Simulation summary

amorphous 3:1:1 indium-gallium-zinc oxide, O atom (neighbours Ga at 1.88 Å (which has 4 O), In at 2.10 Å (4 O), In at 2.12 Å (5 O); 2.56 Å from the defect) at an O vacancy (charge +2; the missing O was bonded to 3 In; nearest metals In at 2.6 Å, In at 2.6 Å, In at 2.7 Å, In at 3.1 Å and In at 3.5 Å) / DFT-r2SCAN (remark: such values missed their lab check; a learned potential made the glass) / ¹⁷O quadrupole coupling constant (C_Q): 5.57 MHz / asymmetry η_Q of the quadrupole coupling tensor: 0.28
aqueous [Hf(H3SiO4)(OH)3(H2O)2], distorted octahedral, singlet, ligand bound by 1 O, protonated at O ×3; ligand, in any protonation state: silicate / B3LYP-D4/C-PCM with no outer waters / maximum harmonic vibrational wavenumber: 3863 cm-1
Si(NH2)3–NHSi(CH3)3 + H2O (aqueous Si–N cleavage assisted by H3PO4, SiCN cluster model), microsolvated by 3 extra waters, 1 mol/L etchant, associative route / ωB97M-V/SMD//B3LYP-D4 (remark: this method missed its lab check) / E_el(reactant complex) − E_el(separated reactants): -87.1 kJ/mol / electronic energy of TS1 (Si–O bond formation) relative to the isolated reactants: -74.7 kJ/mol / electronic energy of INT1 (adduct) relative to the isolated reactants: -98.3 kJ/mol / electronic energy of TS2 (2 H transfers) relative to the separated reactants: -74.4 kJ/mol / ΔE_el(separated reactants → adduct IM2): -153.1 kJ/mol / relative electronic energy of TS3 (H transfer, separated reactants set to zero): -135.5 kJ/mol
gas-phase reaction BEt3 + HF → BEt2F + C2H6 / PBE0-D3(BJ) / heat of reaction at 298 K (ΔH, negative if exothermic): -141.8 kJ/mol / reaction entropy at 298 K and 1 bar: 22 J/(mol K)
gaseous Ga(AsH3), name: (arsine)gallium / ωB97M-V//ωB97X-D3(BJ) / Ga 4p weight in the excess-electron MO of the relaxed anion: 84 % / H 1s weight in the excess-electron MO of the relaxed anion: 8 % / As 4p weight in the excess-electron MO of the relaxed anion: 5 % / √⟨r²⟩ of the excess-electron orbital at the anion's equilibrium structure: 2.5 Å
oxygen vacancy (V_O) in amorphous indium gallium oxide with In:Ga = 2:1, average over 10 sites, each O site surrounded by 2 In + 1 Ga / DFT-HSE06 (remark: a learned potential made the glass; probably too shallow; leaves out levels buried in the valence band; some of its traps are shallow in r2SCAN, and may ionise in a larger cell) / occupied defect-state KS energy minus CBM energy, charge 0: -0.96 eV
low-density amorphous InGaZnO4 (5.24 g/cm³), Ga atom (neighbours O at 1.79, 1.81 and 1.85 Å; H at 1.69 Å; nearest metal Ga at 3.02 Å; 1.69 Å from the defect) at an O vacancy holding one H (charge -1; as H on metal; the missing O was bonded to 2 Ga and 1 Zn; nearest metals Ga at 1.7 Å, Ga at 1.8 Å, Zn at 3.1 Å, Zn at 3.3 Å and In at 3.4 Å) / LAK ΔSCF on r2SCAN geometries (remark: not checked against measurements; a learned potential made the glass; metals trap two of the electrons, and in HSE06 such forms are almost never as stable as charge +1; without the cell's charged background, about 0.2 eV higher per unit of positive charge) / Ga 2p core-level binding energy shift relative to the Ga average in the defect-free film: -0.03 eV
diamond cubic Si (Fd-3m), Se_Si, charge +1, spin 1/2, about Td symmetry, nucleus: Si with 4 Si at 2.36 Å, 4.5 Å from the atom with the most spin, mean of 6 alike / DD-PBE0 on HSE06 geometries / net spin within the atom's Voronoi cell: 0.000 electrons
1,2,4-triazole adsorbed on amorphous HfO2 with 6.7 OH per nm², adsorbed without dissociation, 0.84/nm² / r2SCAN+rVV10 (remark: one small patch, and a learned potential made the glass) / E_def(surface): 0.27 eV / adsorbate deformation energy: 0.03 eV / interaction energy of the strained adsorbate and surface in the distortion/interaction analysis: -1.81 eV / change in nonlocal dispersion energy on adsorption: -0.45 eV
reaction 1/2 [RhCl(PF3)2]2(g) + 1/2 chd(g) → Rh(s) + 1/2 C6H6(g) + 2 PF3(g) + HCl(g), chd: 1,3-cyclohexadiene / ωB97M(2) with measured sublimation enthalpies (remark: the same calculation in ωB97M-V missed its lab check) / ΔH_r at 298 K: 0.95 eV
shorted PbTiO3-based FeCAP (P4mm phase, (001) orientation) with Pt(001) electrodes, 17 cation planes thick, ending in TiO2, fcc Pt strained to fit the film, abrupt single-domain model, with Zr in place of all the outermost cations at its top interface, polarized toward the top interface, planes counted from the interface that the polarization points away from / r2SCAN+rVV10 (remark: not checked against measurements) / DOS(E_F) of cation plane 7: 7.5e-07 per eV per cation / DOS(E_F) of cation plane 8: 3.2e-07 per eV per cation / DOS(E_F) of cation plane 9: 1.5e-07 per eV per cation / DOS(E_F) of cation plane 10: 6.5e-07 per eV per cation / DOS(E_F) of cation plane 11: 2.8e-06 per eV per cation / DOS(E_F) of cation plane 12: 1.1e-05 per eV per cation
amorphous oxide of Ga and Zn in the atomic ratio 2:1, O atom (bonded to 3 Ga; 2.70 Å from the defect) at an O vacancy holding one H (charge -1; as H on metal; the missing O was bonded to 3 Ga; nearest metals Ga at 1.4 Å, Ga at 1.6 Å, Ga at 2.2 Å, Ga at 3.4 Å and Zn at 3.4 Å) / LAK on r2SCAN geometries (remark: such values missed their lab check; a learned potential made the glass; metals trap two of the electrons, and in HSE06 such forms are almost never as stable as charge +1) / ¹⁷O quadrupole coupling constant (C_Q): 4.55 MHz